Calculated properties

[r2SCAN+rVV10] Pnnm PtO2(010) on Imma Zn2SnO4(100) [spinel (110)]: separation work = 1.98 J m⁻², minimum distance across the interface d_min = 1.98 Å, interfacial dipole energy = 1.03 eV